Simulation summary

At the r2SCAN level, a (01-13)-oriented trigonal C1 Mg1 N2 Zr2 surface (P-3m1, trigonal) shows a γ_surf of 1.6 J/m2.

At the r2SCAN level, the (113) surface of MnCoB (Fmmm) shows a γ_surf of 2.3 J/m2.

According to r2SCAN, a (21-1)-oriented monoclinic Ge1 O4 Pd1 surface (P2_1/c, monoclinic) (remark: may be polar) has a γ_surf of 1.6 J/m2.

At the r²SCAN+rVV10 level, the (120) surface of C5H4 (P1) shows a γ_surf of 0.1 J/m2.